Calculated properties

## 8-formula-unit perovskite BaZrO3 cell containing 1 Mg and 2 Ta in place of Zr atoms, lowest arrangement found, stress-free, space group P4/mmm
r²SCAN+rVV10 results
remark: not checked against measurements; its symmetry isn't settled
avg. bond distance for Ba: 2.933 Å
shortest nearest-neighbour bond length at Ba sites: 2.852 Å
effective CN of Ba atoms: 11.9
largest barium shift from the ideal position: 0.10 Å
avg. bond distance for Mg: 2.139 Å
shortest nearest-neighbour bond length at Mg sites: 2.066 Å

## Ba-doped monoclinic Hf0.5Zr0.5O2 (P21/c) with Ba on 3.12% of cation sites and charge-compensating vacancies on 1.56% of O sites, clamped to the polar phase's (111) plane at +2% biaxial strain, in its own lowest orientation, one quasi-random Zr16Hf15BaO63 cell
r²SCAN+rVV10 results
mean bond length of barium atoms: 2.580 Å